First-principles data

According to GLLB-SC, rock-salt BaS has an electron effective mass of 0.47 electron masses.